r2SCAN+rVV10 with HSE06 band edges predicts that Ta at an interstitial site (Ta_i) in 2H-MoS2 [P6_3/mmc] (under the most favourable growth conditions for the dopant, Δμ_Ta = -0.97 eV relative to the elemental phase) (remark: a lower state may be missing; the defect may not keep this charge in a larger cell; not checked against measurements) has a formation energy with Fermi level at valence band top (charge -2) of 8.48 eV and a formation energy with Fermi level at valence band top (charge -3) of 10.11 eV.
DFT-HSE06 predicts that Ca on In's site in zinc-blende InAs [F-43m] has a distance from the Ca atom to its nearest neighbour, As (charge 0) of 2.78 Å and a displacement of the Ca atom from the lattice site (charge 0) of 0.60 Å.